First-principles data

crystal & symmetry & case & theory & remark & harmonic average of the effective mass of holes over crystal directions [m_e] \\
\hline
Mg4 Se1 Te4 Zn1 & Cm, monoclinic & +0.75% (001) biaxial strain & r²SCAN & doubtful & 0.447 \\
O6 Y2 Zn3 & R3m, rhombohedral & - & GGA-PBEsol & doubtful & 1.538 \\
Au1 La1 S2 & Pc, monoclinic & - & r²SCAN & - & 0.918 \\
S1 Se2 Te1 Zn4 & Pmm2, orthorhombic & - & GGA-PBEsol & doubtful & 0.429 \\
Ag1 Al1 O4 Si1 & I-4, tetragonal & - & r²SCAN & - & 4.284 \\
Br6 Sn1 Ti1 & C2/m, monoclinic & - & SCAN & doubtful & 0.310 \\
CsHgScF6 & P312 & on the lattice of CsHgGaF6 & r²SCAN & doubtful: two programs disagree under PBEsol & 6.935 \\
tetragonal SrSnO3 & - & under 3 GPa & r²SCAN & doubtful & 1.813 \\
Sr2Bi2O2Se3 & C2/m & +3% biaxial strain in the (001) plane & GGA-PBEsol & doubtful & 0.357 \\
Br1 Ca2 I1 O4 Y2 & P4mm, tetragonal & - & BEEF-vdW & doubtful & 1.614 \\
Co5 Sb5 V4 & I-4, tetragonal & +2% (100) biaxial strain & GGA-PBEsol & doubtful & 2.651 \\
Cd2 Mg6 S5 Te3 & P3m1, trigonal & - & GGA-PBEsol & - & 0.328 \\